Simulation summary

With HSE06 on r2SCAN geometries, we obtain for an O atom (bonded to 4 In; 2.81 Å from the defect) at an O vacancy holding two H (charge +2; as one H on metal and a hydroxyl; the missing O was bonded to 1 In and 2 Ga; nearest metals Ga at 1.6 Å, In at 2.1 Å, Ga at 2.7 Å, Ga at 3.0 Å and In at 3.2 Å) in In-Ga-O in the amorphous phase (In:Ga at. ratio 1:1) (remark: such values missed their lab check; a learned potential made the glass) a nuclear quadrupole coupling constant C_Q of ¹⁷O of 1.86 MHz.